Computed values

We ran HSE06 on the lithium-boron pair (Li(i)–B(Si)) in alpha-quartz SiO2 in P3221 (charge +1, spin 1/2, about C1 symmetry, nucleus: Li with 4 O at 1.90 to 2.07 Å, part of the defect, 1.9 Å from the atom with the most spin) and found that its principal ⁷Li hyperfine value (smallest in size) is 2.97 MHz, its principal ⁷Li hyperfine value (middle in size) is -6.33 MHz and its principal ⁷Li hyperfine value (largest in size) is -7.14 MHz.